Computed values

CuRh₂ScB in P4/mmm was studied in PET-OMat-S (machine-learned potential), where its average volume per atom equals 14 Å^3/atom.